Within DFT (LDA), a Ru-for-In substitution (Ru_In) (site 5 of 6) in Al2In6P5Sb3 (Pm, monoclinic) (1 in 12) (remark: doubtful: it includes the strain energy of another functional's geometry) is found to have a ΔE_sub of 1.48 eV.
A neutral Se vacancy (site 3 of 4) in RbCrSnSe4 (Pm) (28-atom cell) was studied in HISS, where its computed largest Eg near the Fermi energy equals 0.484 eV, its computed ε(lowest unoccupied) − ε(highest occupied) equals 0.484 eV, its M_tot per cell equals 12 μB and its largest on-site spin moment equals 3.311 μB.
a (010)-oriented SnCd2Cs2Te4 surface (C2/m, monoclinic) (9.3 Å film) was studied in DFT-PBEsol, where its conduction band minimum below the vacuum level equals 2.80 eV.
Within TASK, a Ge-for-Al substitution (Ge_Al) (7-fold site) in Al7Ag2Mg3 (R-3m, rhombohedral) (1 in 28) (remark: doubtful) is found to have a density of states within about 0.4 eV of the Fermi energy of 0.275 states/eV per atom.